Computed values

Task: estimate the HSE06 result for the (110) facet of GaYZr2 in Cmcm, No. 63 (film thickness 4.2 Å) (remark: doubtful).
Answer: near-Fermi-level density of states (DOS, window half-width ≈ 0.2 eV) 0.977 states/eV per atom

Q: What does WC give for the (110) facet of Ag2Nb3 in I4/mmm, No. 139 (film thickness 7.1 Å)?
A: The near-Fermi-level density of states (DOS, window half-width ≈ 0.2 eV) is 0.781 states/eV per atom.

Q: What does PBEsol give for a film with its surfaces parallel to the (110) planes of Mg2Rh (t ≈ 11 Å, outermost Mg atoms replaced with Al)?
A: The near-Fermi-level density of states (DOS, window half-width ≈ 0.2 eV) is 0.601 states/eV per atom.

Task: estimate the PBEsol result for ZrAlMoN3 in I4mm.
Answer: near-Fermi-level density of states (DOS, window half-width ≈ 0.2 eV) 0.416 states/eV per atom

Task: estimate the optB88-vdW result for the (001) facet of AlY2 in Pnma, No. 62 (film thickness 4.7 Å) (remark: doubtful: the average over energy may be far from the value at the Fermi level itself, and can even change the other way).
Answer: near-Fermi-level density of states (DOS, window half-width ≈ 0.2 eV) 1.128 states/eV per atom

Task: estimate the r2SCAN result for a (100) film of Sc4SiPS2 (about 10 Å thick, with Lu for the outermost Sc) (remark: doubtful).
Answer: near-Fermi-level density of states (DOS, window half-width ≈ 0.2 eV) 0.240 states/eV per atom

Q: What does HSE03 give for the (110) facet of AuCa2Pt in P4/mmm, No. 123 (film thickness 12.4 Å) (remark: doubtful)?
A: The near-Fermi-level density of states (DOS, window half-width ≈ 0.2 eV) is 0.359 states/eV per atom.

Task: estimate the vdW-DF-cx result for the (10-10) facet of Pd7Pt2 in P-62m, No. 189 (film thickness 19.7 Å).
Answer: near-Fermi-level density of states (DOS, window half-width ≈ 0.2 eV) 2.084 states/eV per atom

Q: What does r2SCAN give for the (001) facet of O4TaZr in P21/c, No. 14 (film thickness 7.9 Å)?
A: The near-Fermi-level density of states (DOS, window half-width ≈ 0.2 eV) is 0.468 states/eV per atom.

Q: What does PBEsol give for the (110) facet of AlMn2Mo in Fm-3m, No. 225 (film thickness 4.1 Å) (remark: doubtful)?
A: The near-Fermi-level density of states (DOS, window half-width ≈ 0.2 eV) is 1.020 states/eV per atom, the spin polarization around the Fermi energy is 3.84 % and the maximum atom-resolved spin moment is 1.855 μB.

Task: estimate the mBEEF result for a film with its surfaces parallel to the (010) planes of CoFe2Pt3 (~11 Å slab cut parallel to the {110} planes of the tetragonal parent structure).
Answer: near-Fermi-level density of states (DOS, window half-width ≈ 0.2 eV) 0.652 states/eV per atom, spin polarization around the Fermi energy -55.88 % and maximum atom-resolved spin moment 3.310 μB

Q: What does LDA give for the (110) surface of Sc3BC3 in P4/mmm (7.0 Å film)?
A: The near-Fermi-level density of states (DOS, window half-width ≈ 0.2 eV) is 0.207 states/eV per atom.

Task: estimate the rVV10 result for the (010) facet of NiSc3Zn2 in Cmmm, No. 65 (film thickness 13.7 Å) (remark: doubtful).
Answer: near-Fermi-level density of states (DOS, window half-width ≈ 0.2 eV) 0.830 states/eV per atom

Q: What does HSE12s give for the (100) surface of Zr5In in Cmmm (6.6 Å film)?
A: The near-Fermi-level density of states (DOS, window half-width ≈ 0.2 eV) is 1.042 states/eV per atom.

Q: What does r2SCAN+rVV10 give for the (010) facet of CuV5 in Cmmm, No. 65 (film thickness 12.0 Å)?
A: The near-Fermi-level density of states (DOS, window half-width ≈ 0.2 eV) is 1.484 states/eV per atom.

Q: What does HSE06 give for a film with its surfaces parallel to the (11-20) planes of Al2CaPt (thickness t ≈ 9 Å (ordered-cell indices), In substitution at the outermost Al sites)?
A: The near-Fermi-level density of states (DOS, window half-width ≈ 0.2 eV) is 0.421 states/eV per atom.

Q: What does r2SCAN+SOC give for the (100) surface of Zr8Au in I4/mmm (9.5 Å film)?
A: The near-Fermi-level density of states (DOS, window half-width ≈ 0.2 eV) is 1.221 states/eV per atom.

Q: What does r2SCAN give for Al3Cu in R-3m, No. 166?
A: The near-Fermi-level density of states (DOS, window half-width ≈ 0.2 eV) is 0.348 states/eV per atom.

Q: What does HSE06 give for the (100) facet of ruthenium(IV) oxide (RuO2) in C2/m, No. 12 (film thickness 13.8 Å)?
A: The near-Fermi-level density of states (DOS, window half-width ≈ 0.2 eV) is 0.262 states/eV per atom.

Q: What does TM give for a film with its surfaces parallel to the (001) planes of Ir2Mo (~11 Å thick ({0001} of the parent hexagonal lattice))?
A: The near-Fermi-level density of states (DOS, window half-width ≈ 0.2 eV) is 0.892 states/eV per atom.

Q: What does HSE06 give for MnFe2Ni in P3m1?
A: The near-Fermi-level density of states (DOS, window half-width ≈ 0.2 eV) is 0.528 states/eV per atom, the spin polarization around the Fermi energy is -53.06 % and the maximum atom-resolved spin moment is 3.959 μB.

Q: What does HSE06 give for the (10-10) surface of Ca2Au6Sb in P-3m1 (16.5 Å film)?
A: The near-Fermi-level density of states (DOS, window half-width ≈ 0.2 eV) is 0.284 states/eV per atom.

Task: estimate the HSE06 result for AlBiS2 in R-3m, No. 166.
Answer: near-Fermi-level density of states (DOS, window half-width ≈ 0.2 eV) 0.101 states/eV per atom

Q: What does r2SCAN+SOC give for the (110) surface of Nb2MoZn in P4/mmm (4.6 Å film)?
A: The near-Fermi-level density of states (DOS, window half-width ≈ 0.2 eV) is 1.367 states/eV per atom.

Q: What does HSE06 give for Ni4Pt in I4/m, No. 87?
A: The near-Fermi-level density of states (DOS, window half-width ≈ 0.2 eV) is 0.381 states/eV per atom, the spin polarization around the Fermi energy is -44.27 % and the maximum atom-resolved spin moment is 0.987 μB.

Task: estimate the PBEsol result for the (10-10) facet of IrPdRh in P-3m1, No. 164 (film thickness 9.4 Å).
Answer: near-Fermi-level density of states (DOS, window half-width ≈ 0.2 eV) 1.456 states/eV per atom

Task: estimate the r2SCAN+rVV10 result for the (110) facet of AlCuNiTi in F-43m, No. 216 (film thickness 6.2 Å).
Answer: near-Fermi-level density of states (DOS, window half-width ≈ 0.2 eV) 0.731 states/eV per atom

Task: estimate the HSE06 result for RhSn4 in P4/nbm, No. 125.
Answer: near-Fermi-level density of states (DOS, window half-width ≈ 0.2 eV) 0.287 states/eV per atom

Q: What does r2SCAN give for the (10-10) surface of Y2PdAs2 in P63mc (14.7 Å film)?
A: The near-Fermi-level density of states (DOS, window half-width ≈ 0.2 eV) is 0.205 states/eV per atom.

Task: estimate the r2SCAN result for a film with its surfaces parallel to the (10-10) planes of PbYbZn (t ≈ 8 Å, outermost Zn atoms replaced with Hg) (remark: doubtful).
Answer: near-Fermi-level density of states (DOS, window half-width ≈ 0.2 eV) 0.492 states/eV per atom

Task: estimate the r2SCAN result for the (110) facet of CoFeNiPd in P4mm, No. 99 (film thickness 3.6 Å).
Answer: near-Fermi-level density of states (DOS, window half-width ≈ 0.2 eV) 0.685 states/eV per atom and maximum atom-resolved spin moment 3.227 μB

Task: estimate the PBEsol result for the (001) facet of F6PdSb in Fm-3m, No. 225 (film thickness 8.3 Å).
Answer: near-Fermi-level density of states (DOS, window half-width ≈ 0.2 eV) 0.622 states/eV per atom